Simulation summary

Task: estimate the DFT (r2SCAN) result for a neutral copper-site vacancy (site 3 of 3) in GaCu₄Ca₂Si₃ (P4̄m2) (vs. pure elements, 30 atoms/cell) (remark: doubtful).
Answer: formation energy 0.9 eV

Task: estimate the BLYP result for a neutral Ni vacancy in BaCa2LaNi (P4/mmm) (30-atom cell, from the pure elements) (remark: doubtful: it includes the strain energy of another functional's geometry).
Answer: formation energy 0.9 eV

Task: estimate the DFT-PBEsol result for a neutral vanadium-site vacancy in VCu₃S₄ (I4̄2m) (vs. pure elements, 32 atoms/cell).
Answer: formation energy 4.8 eV

Task: estimate the DFT-PBEsol result for a neutral indium-site vacancy (site 2 of 2) in In₃PtTi₁₂ (P4/mmm) (vs. pure elements, 32 atoms/cell).
Answer: formation energy 3.6 eV

Task: estimate the PET-OMat-S (machine-learned potential) result for a neutral gallium-site vacancy (site 1 of 3) in Ga₆Fe₆Hf (Immm) (vs. pure elements, 26 atoms/cell).
Answer: formation energy 1.5 eV

Task: estimate the DFT (r2SCAN) result for a neutral As vacancy in Ca2AlGeAs (P-1) (30-atom cell, from the pure elements).
Answer: formation energy 3.4 eV

Task: estimate the SevenNet-l3i5 (machine-learned potential) result for a neutral Fe-on-Ni antisite in MnFe2Ni (P-6m2) (36-atom cell, from the pure elements).
Answer: formation energy -0.3 eV

Task: estimate the r²SCAN+SOC result for a neutral native selenium interstitial in Y₄AsSe₃ (Cmmm) (vs. pure elements, 32 atoms/cell) (remark: doubtful: it includes the strain energy of another functional's geometry).
Answer: formation energy 1.5 eV